Simulation summary

DFT (LDA) gives polar orthorhombic (Pca21) HfO2 with Ti on 3.12% of the cation sites (zero stress, one Hf31TiO64 special quasirandom structure (SQS)) (remark: not checked against measurements) a Hill bulk modulus of 235 GPa and a Hill shear modulus of 120 GPa. DD-RSH-CAM predicts that Ru at an interstitial site in InAl7N8 (No. 8) (alloy with ordered site occupancies) (remark: a lower state may be missing; this method missed its lab check on levels) has a zero phonon line (hole capture at charge +1) of 3.67 eV, a relaxation energy (hole capture at charge +1) of 1.19 eV, a mean phonon energy (hole capture at charge +1) of 63 meV, a lower bound on the Huang Rhys factor (hole capture at charge +1) of 18.9, a classical barrier to nonradiative capture (hole capture at charge +1) of 1.29 eV and an emission peak if radiative (hole capture at charge +1) of 2.48 eV. TASK gives vacant O site near the boundary between non-crystalline SiO2 and non-crystalline InGaZnO4 (model 2) (distance to interface 2 = 6.4 Å, in a-InGaZnO4, nearest neighbors 2 × Ga, 1 × In, 1 × Zn) (remark: one site in one model; shallow levels aren't counted; includes a wider rearrangement of the stack; a lower structure may be missing) a stable charge across the gap of amorphous InGaZnO4 of 2 e. PBEsol on r²SCAN+rVV10 geometries predicts that a shorted capacitor of monoclinic (P21/c) ZrO2 (001) between Si-ended CoSi2(001) electrodes (8 cation planes thick, clamped to the polar phase's lattice, twofold axis a along the polar phase's long axis, fluorite-type CoSi2 strained to fit the film, abrupt single-domain model) (remark: not checked against measurements) has an out-of-plane electric field in the film (magnitude) of 0.0 MV/cm. RPBE//r²SCAN+rVV10 predicts that amorphous HfO2 with 6.7 OH/nm² after adsorption of 3.3 HCl/nm² (cell area 1.20 nm²) (remark: a rebuilt layer, which a real surface needn't reach; one patch of a glass that a learned potential made) has a shift of the vacuum level from the unmodified surface (against the potential deep in the slab) of 0.87 eV. TASK on r²SCAN geometries predicts that Ga-doped 3C-SiC (F-43m, 7.6×10²⁰ cm⁻³, 1.56% of C sites substituted) (periodically repeated neutral dopants, lattice constants fixed at the undoped r2SCAN values, no SOC) (remark: not checked against measurements) has a dopant scattering potential for holes (rms matrix element times cell volume, between states 0.62 Å⁻¹ apart and 0.14 eV from the band edge) of 25 eV Å³. DFT-PBEsol predicts that TiO2:Hf (rutile, 1 Hf_Ti in 8 f.u.) (P1 structure, (101) film constrained to the SnO2 lattice, directions refer to the ideal rutile cell, single-domain response at fixed strain and 0 K) (remark: the same calculation in r2SCAN+rVV10 missed its lab check; for one orientation of the dopants; the cell is polar, so this may be a frozen ferroelectric's response; r2SCAN+rVV10 missed a lab check of how strain shifts anatase's soft mode; undoped rutile TiO2 comes out much too soft) has a polarization induced by 1 MV/cm (normal to the film, in the softer sense) of 11.24 μC/cm² and an energy density stored at 1 MV/cm (normal to the film, in the softer sense) of 5.61 J/cm³. HISS predicts that a Si dangling bond backed by two Si and one Ge near the interface of the HfO2/SiO2 stack on Si0.75Ge0.25(001) strained to Si (0.4 Å into the Si0.75Ge0.25 from interface 1, the upper (001) face of Si0.75Ge0.25 against SiO2, total charge +1, reaction: Si-H → bare Si + H in a nearby bond) (remark: one path at one site in one model; the same calculation in HSE06 missed its lab check) has an energy of the transition state relative to the neutral passivated site alone and a hole at the valence edge of Si0.75Ge0.25 of 2.60 eV. transition-state theory on rev-vdW-DF2//r²SCAN+rVV10 gives the reaction O-[C3H9Si]* + Ru(EtCp)2 → O-Ru(EtCp)* + [C3H9Si]EtCp (Ru(EtCp)2 = bis(ethylcyclopentadienyl)ruthenium) at a full inhibitor layer of (dimethylamino)trimethylsilane (bound by SiMe3(NMe2) + H* → SiC3H9* + C2H7N; 2.8 per nm²), less one molecule per cell, on Cu2O(100) with a bridging OH density of 5.6 nm⁻², as a model of the native oxide on Cu (1.43 nm² slab cell, gas phase at 10 Pa) (remark: not checked against measurements; from a constrained structure, not a true saddle; with estimated vibrations) a log10 of the rate constant of the reaction from the adsorbed state in s⁻¹ (250 °C) of -35.8. rev-vdW-DF2//PBE0-D3(BJ) gives the gas-phase reaction AlBrCl2 → AlCl2 + Br (remark: not checked against measurements) a reaction enthalpy at 298 K of 391.1 kJ/mol. unimolecular rate theory on r²SCAN-D4//PBE0-D3(BJ) predicts that gaseous Ni(CH2CHCH2)2 (10 Pa mixed with 100 Pa of N2) (remark: the same calculation in ωB97M-V missed its lab check on main-group rates; the fastest channel needs a change of spin, so may be far slower) has a log10 of an upper bound on the total one-step unimolecular decomposition rate in s⁻¹ (100 °C) of -29.0, a log10 of an upper bound on the total one-step unimolecular decomposition rate in s⁻¹ (200 °C) of -18.6, a log10 of an upper bound on the total one-step unimolecular decomposition rate in s⁻¹ (300 °C) of -11.8, a log10 of an upper bound on the total one-step unimolecular decomposition rate in s⁻¹ (400 °C) of -7.1 and a temperature at which an upper bound on the total one-step unimolecular decomposition rate reaches 0.01 s⁻¹ of 555 °C. B3LYP-D4/C-PCM predicts that the second TS in the aqueous In-As bond-breaking reaction between H3PO4 and the InCl2(H2O)-AsH2 cluster model of InAs (3 further explicit waters, etchant at 1 mol/L, a path on which the metal first binds the new group; at this point: H transfer) has a In-As distance (bond to the leaving group) of 2.583 Å and a magnitude of the imaginary frequency of 718 cm-1. r²SCAN+rVV10 predicts that WCl5 adsorbed on bare W(110) (coverage 0.88 per nm², intact) (remark: at best metastable, as a reacted form is lower in r2SCAN+rVV10) has a shortest bond from adsorbate Cl to surface W of 2.43 Å, a shortest bond from adsorbate W to surface W of 2.62 Å and a largest change in W-Cl bond length on adsorption of 0.321 Å. CCSD(T)//ωB97X-D3(BJ) predicts that the gas-phase addition pathway from MoO2Cl2 + N2H4 to MoO(NH2NH)(OH)Cl2 (remark: not checked against measurements) has a reaction enthalpy at 298 K of -26.2 kJ/mol. rev-vdW-DF2 gives the I(ads) layer on the Mo/Si-terminated (110) facet of tetragonal MoSi2 (A = 1.25 nm²) (remark: not checked against measurements; the surface itself rearranges) a mean formation energy per adsorbate (8.0 per nm², against I2(g)) of -1.25 eV. RPBE gives B20 PdAl (remark: not checked against measurements) a product ρλ of resistivity and mean free path (constant mean free path) of 17.8 ×10⁻¹⁶ Ω m².